A (100) slab of NaO (Immm) (d_slab = 12.5 Å) was studied in HSEsol, where its VBM depth below vacuum equals 4.1 eV.

A (10-10) slab of Al3As2Sb (P63mc) (d_slab = 10.7 Å) was studied in HSE12s, where its theoretical bandgap equals 1.5 eV.

Within r²SCAN, a neutral Ta vacancy (6-fold site) in Ta3InB2 (P63/mmc) (36-atom cell, from the pure elements) is found to have a defect formation energy of 7.8 eV.

Within vdW-DF2, a (100) slab of MnNi5 (Cmmm) (d_slab = 3.5 Å) is found to have a WF of 5.0 eV.

A (11-20) slab of RbMgCrF6 (P312) (d_slab = 10.5 Å) was studied in PBEsol+U (remark: doubtful: it includes the strain energy of another functional's geometry), where its specific surface energy equals 0.8 J m-2.

Within r²SCAN, the neutral Fe vacancy in Fe2Pt4Ni3 (C2/m) (36-atom supercell) is found to have a mean outward displacement of first-shell atoms from the defect site of -0.024 Å and a max. displacement of host atoms of 0.071 Å.

A (11-20) slab of Fe2Co3Ni2 (R3m) (d_slab = 3.7 Å) was studied in PET-OMat-S (machine-learned potential), where its specific surface energy equals 2.4 J m-2.

Within LAK, WC-type HfS (P-6m2) is found to have a N(E) within ~0.4 eV of E_F of 0.089 states/eV per atom.

A (11-20) slab of BaCoF6 (R-3m) (d_slab = 3.6 Å) was studied in MACE-MPA-0 (machine-learned potential), where its specific surface energy equals 0.2 J m-2.

Within r²SCAN, the neutral Mn vacancy in MnRh3Zn4 (P4/mmm) (32-atom supercell) is found to have a mean outward displacement of first-shell atoms from the defect site of -0.053 Å and a max. displacement of host atoms of 0.126 Å.

Within GGA-PBEsol, Pb4MgS3Se2 (I4mm) is found to have a cell volume per atom of 25 Å³ per atom.

Within PBEsol+DMFT, Fe on the Al site in NiAs-type AlP (P63/mmc) (on 1 of 18 sublattice sites) is found to have a largest long-lived d-shell local moment in the paramagnetic state of 1.472 Bohr magnetons and a largest instantaneous d-electron local moment of 2.033 Bohr magnetons.

The (100) surface of Y2Au2Pb (P42/mnm) (7.9 Å film) was studied in HSE, where its N(E) within ~0.4 eV of E_F equals 0.507 states/eV per atom.

Within HSE, a (001) slab of Pt2Cu3 (P42/m) (d_slab = 7.6 Å) is found to have a N(E) within ~0.2 eV of E_F of 0.333 states/eV per atom.

The (001) surface of Zr2CuGe4 (Cmcm) (7.5 Å film) was studied in r²SCAN, where its N(E) within ~0.2 eV of E_F equals 0.422 states/eV per atom.

A sheet of Ag2MoBr6 (R-3) (1 layer) was studied in PBEsol+DMFT, where its largest long-lived d-shell local moment in the paramagnetic state equals 2.231 Bohr magnetons and its largest instantaneous d-electron local moment equals 2.646 Bohr magnetons.

The (110) surface of Ru4PdSi5 (P4/mmm) (8.3 Å film) was studied in rMS-RPBEl (remark: doubtful: it includes the strain energy of another functional's geometry), where its specific surface energy equals 1.5 J m-2.

Within SevenNet-0+D3(BJ) (machine-learned potential), Ge on the B site (site 2 of 3) in AlB5N6 (C2) (on 1 of 20 sublattice sites) is found to have an energy of substitution of 2.7 eV.

A neutral Cs interstitial in Cs4AuBr3 (Cmmm) (32-atom cell, from the pure elements) was studied in SevenNet-l3i5 (machine-learned potential), where its defect formation energy equals -0.2 eV.

A (10-10) slab of Mg5Cu (P-62m) (d_slab = 4.6 Å) was studied in r²SCAN, where its WF equals 3.5 eV.

CsNa2H2F (Immm) was studied in GW (G0W0@r2SCAN), where its theoretical largest eigenvalue gap in the neighborhood of the Fermi level equals 5.276 eV and its theoretical HOMO-LUMO gap equals 5.276 eV.

A (110) slab of Ti4WCo3 (P4/mmm) (d_slab = 10.7 Å) was studied in r²SCAN, where its specific surface energy equals 2.2 J m-2.

Re on the Ni site in CaF2-type NiSi2 (on 1 of 8 sublattice sites) was studied in rMS-RPBEl, where its N(E) within ~0.4 eV of E_F equals 0.271 states/eV per atom.

The (110) surface of Rb2MgCdF6 (Fm-3m) (11.9 Å film) was studied in BEEF-vdW (remark: doubtful: it includes the strain energy of another functional's geometry), where its specific surface energy equals 0.8 J m-2.

Within GAM, Fe substituting for Mn in a sheet of Mn2NiO8 (1 in 6) (remark: doubtful: it includes the strain energy of another functional's geometry) is found to have an energy of substitution of 2.7 eV.

A (100) slab of orthorhombic Pt3Si (d_slab = 13.8 Å) was studied in r2SCAN+rVV10, where its N(E) within ~0.2 eV of E_F equals 0.396 states/eV per atom.

A (11-20) slab of Pb2CdTe3 (P-3m1) (d_slab = 11.1 Å) was studied in N12-SX, where its theoretical bandgap equals 1.3 eV.

Within GGA-PBEsol, Cr substituting for W in a sheet of WMoTe4 (1 in 6) is found to have a VBM depth below vacuum of 4.8 eV.

TiNbMnRu (P4mm) was studied in PET-OMat-S (machine-learned potential), where its lowest zone-centre optic mode frequency (negative when imaginary) equals 135.9 cm^-1.

Within TM, Nb3Se2 (I4/mmm) (remark: doubtful: it includes the strain energy of another functional's geometry) is found to have a ΔH_f of -0.7 eV/atom.

A (010) slab of LuNi (Pnma) (d_slab = 6.0 Å) was studied in GGA-PBEsol, where its WF equals 3.8 eV.

Within MS-PBEl, a freestanding sheet of HfPtS3Se (Pm) (1L) is found to have a reciprocal of the direction-averaged inverse hole effective mass of 0.765 m0.